First-principles data

compound & space group & functional & remark & result \\
\hline
WNi3 & Pmmn & DFT-r2SCAN & - & W 5d partial density of states at the Fermi level per eV per W atom 0.87; Ni 3d partial density of states at the Fermi level per eV per Ni atom 0.46 \\
tetragonal YRh2In intermetallic & P4/mmm, no. 123 & DFT-r2SCAN & - & Vzz at the Y nucleus 1.92 ×10²¹ V/m²; Y-site field-gradient asymmetry parameter 0.00; Vzz at the Rh nucleus -5.78 ×10²¹ V/m²; Rh-site field-gradient asymmetry parameter 0.16; Vzz at the In nucleus 4.39 ×10²¹ V/m²; In-site field-gradient asymmetry parameter 0.00 \\
triclinic scandium niobium oxide Sc11Nb3O24 & P1, no. 1 & DFT-r2SCAN & - & elastic modulus c44 59.8 GPa; elastic modulus c55 75.7 GPa; elastic modulus c66 76.8 GPa; elastic modulus c14 1.8 GPa; elastic modulus c15 -12.5 GPa; elastic modulus c16 8.0 GPa \\
trigonal Nd1 O2 Pm1 Se1 & P3m1, no. 156 & DFT-HSE06 & 4f levels left out & calculated smallest direct gap 3.60 eV \\
monoclinic SrNi2V2O8·2H2O & C2/m, no. 12 & r2SCAN+U & - & nearest-neighbour O–H distance 0.97 Å; nearest-neighbour V–O distance 1.68 Å; nearest-neighbour Ni–O distance 2.04 Å; nearest-neighbour Sr–O distance 2.57 Å \\
orthorhombic As1 Ca1 Sb1 & Cmcm, no. 63 & r2SCAN+rVV10 & - & interband imaginary permittivity ε″ at 3 eV 8.0; interband imaginary permittivity ε″ at 5 eV 8.8 \\
tetragonal La6Co13In intermetallic & I4/mcm, no. 140 & DFT-r2SCAN & metallic, and in good metals electrons carry most of the heat & ratio of bulk to shear moduli (K/G) 3.15; longitudinal wave speed cL 3.76 km/s; shear-wave speed cs 1.77 km/s; average sound velocity 2.00 km/s; T_Debye 223 K; minimum lattice thermal conductivity 0.57 W m-1 K-1 \\
trigonal Bi1 P1 Si1 & P3m1, no. 156 & r2SCAN+rVV10 & - & ε′(633 nm) 7.2; imaginary part of the dielectric function at 633 nm 3.0 \\
olivine-type NaTbGeO4 & - & DFT-r2SCAN & 4f levels left out & bandgap pressure coefficient αP 34.4 meV/GPa; calculated hydrostatic deformation potential of the gap (dE_g/dlnV) -3.30 eV; calculated V(∂Eg^dir/∂V) -3.76 eV; bulk modulus B 96.0 GPa \\
SeF & P1 & r2SCAN+rVV10 & - & Se 4p orbital occupancy per atom 3.3; occupied Se 4p band centre relative to the VBM -3.01 eV; F 2p orbital occupancy per atom 5.3; occupied F 2p band centre relative to the VBM -5.42 eV \\
orthorhombic calcium tin selenide CaSn2Se4 & Cmcm, no. 63 & r2SCAN+rVV10 & - & σ_abs/V for a small spherical nanoparticle in water at λ = 400–700 nm 7.3 μm²/μm³; σ_abs/V for a small spherical nanoparticle in water at λ = 700–1350 nm 6.9 μm²/μm³ \\
hexagonal yttrium tin nitride Y3SnN2 & P6_3/mmc, no. 194 & DFT-r2SCAN & - & mean atoms-in-molecules (AIM) basin volume for Y 14.7 Å^3; mean atoms-in-molecules (AIM) basin volume for Sn 34.8 Å^3; mean atoms-in-molecules (AIM) basin volume for N 16.5 Å^3 \\
RbKNiH6 & P3m1 & r2SCAN+rVV10 & - & Vzz at the Rb nucleus 2.75 ×10²¹ V/m²; Rb-site field-gradient asymmetry parameter 0.00; magnitude of the Rb quadrupole coupling constant 8.87 MHz; highest NQR transition frequency for Rb 4.44 MHz; Vzz at the K nucleus 2.69 ×10²¹ V/m²; K-site field-gradient asymmetry parameter 0.00 \\
orthorhombic LaAg2Ga intermetallic & Amm2, no. 38 & DFT-r2SCAN & - & mean atoms-in-molecules (AIM) basin volume for La 22.8 Å^3; mean atoms-in-molecules (AIM) basin volume for Ag 22.3 Å^3; mean atoms-in-molecules (AIM) basin volume for Ga 20.2 Å^3 \\
monoclinic lithium trihydrogen selenite & Pc, no. 7 & r2SCAN + SOC & - & spin splitting of the valence band 0.00 meV; CB spin splitting 7 meV; spin-splitting parameter α of the conduction band 0.09 eV Å \\
tetragonal Ta3W2 intermetallic & I4/mmm, no. 139 & DFT-r2SCAN & - & Ta 5d orbital occupancy per atom 4.0; band center ε_5d − EF of occupied Ta states -1.99 eV; W 5d orbital occupancy per atom 5.0; band center ε_5d − EF of occupied W states -1.99 eV \\
rhombohedral aluminum iridium fluoride AlIrF6 & R-3, no. 148 & r2SCAN shifted to the HSE06 gap + SOC & - & direct absorption onset at α = 1 μm⁻¹ 4.34 eV; calculated offset of the absorption onset above the band gap 0.11 eV; direct absorption onset at α = 10 μm⁻¹ 8.57 eV; α_dir(589 nm) 0.00 per μm; ideal PCE at 0.5 μm absorber thickness (direct transitions only) 0.0 % \\
orthorhombic lanthanum tin nitride La3SnN2 & Pmmn, no. 59 & r2SCAN+rVV10 & - & calculated Eg (with SOC) 0.00 eV \\
trigonal Au6In2Ga intermetallic & P-3m1, no. 164 & DFT-r2SCAN & - & nearest-neighbour Au–Ga distance 2.59 Å; nearest-neighbour Au–In distance 2.84 Å \\
Y2Pd4InSn & P-3m1 & DFT-r2SCAN & - & Vzz at the Sn nucleus 14.4 ×10²¹ V/m²; Sn-site field-gradient asymmetry parameter 0.00 \\
orthorhombic samarium rhenium carbide Sm2ReC2 & Pnma, no. 62 & DFT-r2SCAN & - & bare Drude plasma energy 2.42 eV; minimum unscreened plasma energy over polarizations 2.05 eV; lowest plasmon frequency 15.86 eV; solar energy absorption of an opaque layer 53 %; visible light transmission (VLT) through a 10 nm film 31 %; hyperbolic spectral bandwidth Δ(ħω) 0.00 eV \\
orthorhombic zirconium iridium carbide Zr3IrC & Cmcm, no. 63 & DFT-r2SCAN & - & E_f -0.84 eV atom⁻¹ \\
triclinic sodium copper ruthenium chloride NaCu2RuCl8 & P-1, no. 2 & r2SCAN+U+rVV10 & - & magnitude of the Cu quadrupole coupling constant 35.3 MHz; highest NQR transition frequency for Cu 18.2 MHz; Vzz at the Ru nucleus 12.6 ×10²¹ V/m²; Ru-site field-gradient asymmetry parameter 0.58; magnitude of the Ru quadrupole coupling constant 140 MHz; highest NQR transition frequency for Ru 39.6 MHz \\
Zr4AlC2Bi & P-6m2 & DFT-r2SCAN & - & Vzz at the Al nucleus -5.62 ×10²¹ V/m²; Al-site field-gradient asymmetry parameter 0.00; magnitude of the Al quadrupole coupling constant 19.9 MHz; highest NQR transition frequency for Al 5.98 MHz; Vzz at the C nucleus 0.18 ×10²¹ V/m²; C-site field-gradient asymmetry parameter 0.00 \\